Simulation summary

When A15 trimolybdenum silicide (+3% biaxial strain in the (001) plane) is calculated with PET-OMAD-S (machine-learned potential), the energy relative to the unstrained cell is 41.06 meV/atom and the mean in-plane stress, positive in tension is 14.49 GPa.

When tetragonal tungsten bronze Nb₅LaK₂O₁₅ (P4/mbm) (-2.4% biaxial strain in the (001) plane) is calculated with PBEsol, the energy relative to the unstrained cell is 17.41 meV/atom and the mean in-plane stress, positive in tension is -8.877 GPa.

When Mg₆SeS₂Te₃ (P31m) (-0.5% biaxial strain in the (0001) plane) is calculated with PBEsol, the energy relative to the unstrained cell is 0.316 meV/atom and the mean in-plane stress, positive in tension is -0.347 GPa.

We ran r2SCAN+D3(BJ) on C₂HgN₂Se₂ (P2₁/c) (-2% uniaxial strain along [010]) and found that its energy relative to the unstrained cell is 0.350 meV/atom and its uniaxial stress, positive in tension is -0.273 GPa.

When Sn₂Mo₁₅Se₁₉ (R-3c) (-1% biaxial strain in the (0001) plane) is calculated with GFN1-xTB (tight binding), the energy relative to the unstrained cell is 0.951 meV/atom and the mean in-plane stress, positive in tension is -0.708 GPa.

We ran CHGNet 0.3.0 (machine-learned potential) on AlAgGeO₄ (I-4) (+1.2% biaxial strain in the (001) plane) and found that its energy relative to the unstrained cell is 0.736 meV/atom and its mean in-plane stress, positive in tension is 0.640 GPa.

We ran MACE-MPA-0+D3(BJ) (machine-learned potential) on α-strontium monoaluminate (-0.5% biaxial strain in the (100) plane) and found that its energy relative to the unstrained cell is 0.259 meV/atom and its mean in-plane stress, positive in tension is -0.600 GPa.

We ran PET-OMAD-S (machine-learned potential) on Mo₄VNb (P2₁/m) (+1.2% biaxial strain in the (001) plane) and found that its energy relative to the unstrained cell is 4.046 meV/atom and its mean in-plane stress, positive in tension is 3.563 GPa.

We ran r2SCAN+rVV10 on alpha-PbO (P4/nmm) (+2% uniaxial strain along [110]) and found that its energy relative to the unstrained cell is 3.016 meV/atom and its uniaxial stress, positive in tension is 2.425 GPa.

When Ga₅FeTa (P4/mmm) (-2.25% biaxial strain in the (001) plane, other dimensions held) is calculated with r2SCAN, the energy relative to the unstrained cell is 15.47 meV/atom and the mean in-plane stress, positive in tension is -7.583 GPa.

We ran CHGNet 0.3.0 (machine-learned potential) on Ruddlesden-Popper Zr₃Ba₄S₁₀ (I4/mmm) (+3% uniaxial strain along [110], other dimensions held) and found that its energy relative to the unstrained cell is 5.560 meV/atom and its uniaxial stress, positive in tension is 2.073 GPa.

We ran PBEsol on magnesium dicarbide (P4₂/mnm) (+1.5% biaxial strain in the (100) plane) and found that its energy relative to the unstrained cell is 1.048 meV/atom and its mean in-plane stress, positive in tension is 1.018 GPa.

When D019 WCo3 (P63/mmc) (+0.8% biaxial strain in the (10-10) plane) is calculated with r2SCAN (remark: doubtful), the energy relative to the unstrained cell is 1.971 meV/atom and the mean in-plane stress, positive in tension is 3.922 GPa.

We ran SevenNet-0 (machine-learned potential) on VLiCs₂I₆ (P-3m1) (+2% uniaxial strain along [0001]) and found that its energy relative to the unstrained cell is 0.988 meV/atom and its uniaxial stress, positive in tension is 0.423 GPa.

When A15 SnTa₃ (+1% biaxial strain in the (110) plane) is calculated with CHGNet 0.3.0 (machine-learned potential), the energy relative to the unstrained cell is 1.722 meV/atom and the mean in-plane stress, positive in tension is 1.442 GPa.

We ran r2SCAN on β-mercury(II) sulfide (+0.75% biaxial strain in the (001) plane) and found that its energy relative to the unstrained cell is 0.292 meV/atom and its mean in-plane stress, positive in tension is 0.268 GPa.